First-principles data

r2SCAN run on Eu1 Gd1 H4 in P4/mmm, no. 123 finished: magnetization = 2.12 T, P(EF) = 54 %
r²SCAN+rVV10 run on Ba3SrCu2 in C2/m finished: magnetization = 0.012 T, P(EF) = 2 %